Computed values

compound & case & method & remark & result \\
\hline
H2S adsorbed on Si(100)-(2×1), with one NH2 and one H on each dimer, and every NH2 on the same side of the row & coverage 0.85 per nm², intact & HSE06-D3//r2SCAN+rVV10 & not checked against measurements & adsorption energy (negative if bound) -0.39 eV \\
EtI adsorbed on amorphous SiO2 with 4.1 OH per nm² & coverage 0.69 per nm², intact & r2SCAN+rVV10 & this method missed its lab check; one small patch, and a learned potential made the glass; the surface is metastable, as it has a lower form & adsorption energy (negative if bound) -0.75 eV \\
SiMeCl3 adsorbed on amorphous Al2O3 with 7.2 OH per nm² & coverage 0.90 per nm², intact & ωB97M-V//r2SCAN+rVV10 & not checked against measurements; one small patch, and a learned potential made the glass; the surface is metastable, as it has a lower form; at best metastable, as a reacted form is lower in r2SCAN+rVV10; a bond of the surface opens & adsorption energy (negative if bound) -0.91 eV \\
atomic Cl adsorbed on Ru(0001) precovered with 11.8 O per nm² & 1.02 nm² cell & optB88-vdW//rev-vdW-DF2 & the same calculation in rev-vdW-DF2 missed its lab check on clean surfaces & adsorption energy (negative if bound) -2.85 eV; change in adsorption energy from the clean surface (positive if weaker) 1.09 eV \\
HfCl4 adsorbed on bare Mo(110) & coverage 0.89 per nm², intact & RPA@PBEsol//r2SCAN+rVV10 & not checked against measurements & adsorption energy (negative if bound) -2.79 eV \\
ZrCp(NMe2)3 adsorbed on hydroxylated monoclinic HfO2(-111), with 2.3 terminal OH and 2.3 bridging OH per nm² & coverage 0.76 per nm², intact & r2SCAN+rVV10 & not checked against measurements & adsorption energy (negative if bound) -1.59 eV \\
SiCl3OC(CH3)(CHC(CH3)(O)) adsorbed on Ru/Si-terminated CsCl-type RuSi(110) & - & rev-vdW-DF2 & this method missed its lab check; a lower, chelated state may have been missed & adsorption energy (negative if bound) -1.19 eV; formation energy (against CH4(g), H2O(g), SiH4(g), HCl(g) and H2(g)) 1.32 eV \\